crystal, space group, system, method, remark, result
A-type La2O3, -, Pd_La center, r2SCAN with HSE06 band edges, -, zero-phonon line (ZPL) for hole capture at q = -3 3.12 eV; E_rel (h⁺ capture at q = -3) 1.05 eV; mean energy of the phonons coupled to hole capture by a centre of charge -3 39 meV; lower-bound estimate of the Huang–Rhys parameter S for hole trapping in charge state -3 27.1; classical NMP hole-capture barrier (initial charge state -3) 1.01 eV; luminescence band width at 300 K for capture of a hole by the defect with charge -3 0.60 eV
Ru, P63/mmc, "free-standing 0.68 nm thick (11-20) film, 5 atomic layers, 300 K, current along [1-100]", PBEsol on rescaled r2SCAN geometries, not checked against measurements; functionals differ widely on its moments, width-normalised Sharvin conductance GSh/W 7.14 G₀/nm; Sharvin conductance per unit area 0.822 ×10¹⁵ S/m²; ballistic conductance per area normalized to the bulk value 0.580; conductivity normalised by its bulk value at the same constant τ 0.216
TiCpNCl adsorbed on N/Ti-terminated TiN(100), -, -, rev-vdW-DF2, -, net Bader charge of the adsorbate -0.66 e; work function shift on adsorption at 1 adsorbate per 1.07 nm² 0.54 eV; highest harmonic vibrational frequency of the adsorbate 3157 cm-1
Hf site occupied by Al in a stack of amorphous HfO2 between two Ti3AlC(001) contacts, -, "in amorphous HfO2, 9.1 Å from the outermost electrode layer at interface 2, site with 7 O nearest neighbours, areal density 7.2×10¹³ cm⁻²", HSE06, one site in one model; run without spin; a hybrid's energy for a metal is a doubtful reference; not checked against measurements, "formation energy at the electrode's Fermi level, against fcc Al and hcp Hf 0.83 eV"
AlAs, #216, "B substituting for Al at an intrinsic stacking fault (ISF) on (111), net charge 0 e", r2SCAN, not checked against measurements, "segregation energy at the site closest to the fault plane (negative = bound) 0.033 eV; segregation energy at the lowest-energy site near the fault (negative = bound) -0.009 eV; change in fault energy per 1% of sites, estimated for a dilute random solid solution 0.1 mJ/m²"
gas-phase dissociative electron attachment e⁻ + AlF3(py) → AlF2(py)⁻ + F, -, py: pyridine, PBE0-D3(BJ)//ωB97X-D3(BJ), not checked against measurements; a ground state's spin is unsure, thermochemical threshold at 0 K 5.78 eV
P substituting for Ni at the Σ3 (112)[1-10] symmetric tilt grain boundary in CsCl-type NiAl, -, one solute atom per 0.80 nm², PBEsol, not checked against measurements, "change in Griffith work of interfacial separation per solute atom (Rice-Wang, negative if embrittling), solute at the energetically preferred site on either fracture surface -2.32 eV"
amorphous InGaZnO4 generated with a cooling rate of 3 K/ps, -, "Ga atom (neighbours O at 1.85, 1.91, 2.00, 2.01 and 2.06 Å; nearest metal In at 3.03 Å; 2.21 Å from the defect) at interstitial H (charge 0; as H on metal; nearest metals Zn at 1.8 Å, Ga at 2.2 Å, Zn at 2.4 Å, Zn at 2.6 Å and Ga at 2.7 Å)", r2SCAN, a learned potential made the glass; this form is never the stable one in HSE06, Ns↑ − Ns↓ in the atom's PAW sphere -0.005 electrons; p spin population ρp inside the atom's PAW sphere -0.006 electrons; on-site d spin population (PAW sphere) 0.002 electrons
wurtzite GaN, -, "Pt_i center, N↑ − N↓ equivalent to 0 μB at q = +2 and 1 μB at q = +1", r2SCAN, such values missed their lab check, "E_rel (q = +2, from the q = +1 geometry) 0.80 eV; S (q = +2, from the q = +1 geometry) 40; 1D effective phonon energy ħΩ, charge +2, +2/+1 CCD 17 meV; E_rel (q = +1, from the q = +2 geometry) 0.72 eV; S (q = +1, from the q = +2 geometry) 36; 1D effective phonon energy ħΩ, charge +1, +2/+1 CCD 16 meV"
polar Pca2₁ orthorhombic HfO2, -, "(111)-oriented film under 0% epitaxial (biaxial) strain, coherent polarization switching through the tetragonal phase", r2SCAN+rVV10, -, mean anion–cation relative displacement 0.572 Å; effective anion charge averaged over the switching path -1.95 e
Cl-passivated Si(001)-(2×1) with rebonded SB step edges, -, "reaction PH3(g) + Cl* → PH2* + HCl(g) (exchange with a surface group; the two bonds swap partners) at a surface Si atom that is rebonded to a step, cell cross-section 4.73 nm² parallel to the surface", ωB97M-V//r2SCAN+rVV10, not checked against measurements, "pre-reaction adsorption energy, negative when bound -0.39 eV; reaction energy ΔE, separated reactants → separated products 0.48 eV; reaction energy to the adsorbed product state, referenced to the separated reactants, before desorption 0.56 eV"
In adatom on freestanding monolayer 1T-PtSe2, -, -, rev-vdW-DF2, not checked against measurements, binding energy of the free neutral atom to the sheet (positive if bound) 1.75 eV
amorphous Ga-Zn oxide (Ga:Zn = 1:1), -, "O atom (bonded to 1 Ga and 3 Zn; 2.64 Å from the defect) at an O vacancy holding two H (charge 0; as two H on metals; the missing O was bonded to 2 Ga and 1 Zn; nearest metals Ga at 1.8 Å, Zn at 1.9 Å, Ga at 2.2 Å, Zn at 3.2 Å and Ga at 3.2 Å)", HSE06 on r2SCAN geometries, such values missed their lab check; a learned potential made the glass, electric quadrupole coupling constant C_Q of the O-17 nucleus -3.14 MHz
gaseous FeO(OH)2, -, name: dihydroxooxoiron, ωB97M-V//ωB97X-D3(BJ), not checked against measurements; a ground state's spin is unsure; spin-contaminated, AIE 10.19 eV
Al8Mo3, C2/m, "interstitial Mo, in an open site, not as a dumbbell, lowest such form found, cell with β = 101°", r2SCAN + dilute-defect thermodynamics, not checked against measurements; uses lower magnetic states in which it wasn't relaxed, effective formation energy at 300 °C in the stoichiometric crystal 5.95 eV; Arrhenius formation energy at 300 °C in Al-rich material (0.2 at.% excess Al) 7.51 eV; Arrhenius formation energy at 300 °C in Mo-rich material (0.2 at.% excess Mo) 4.58 eV
clean Mo(110), -, "C atom (in C2H6In; bonded to 3 H and In) of the adsorbed product of the step InMe3 → InMe2* + Me*, surface concentration Γ = 0.89 nm⁻²", r2SCAN ΔSCF on r2SCAN+rVV10 geometries, not checked against measurements; the product may have lower forms, "initial-state part of the C 1s shift (relative to C bonded to 3 H and In in gaseous InMe3, after adding the adsorbate-free surface's work function) 0.94 eV"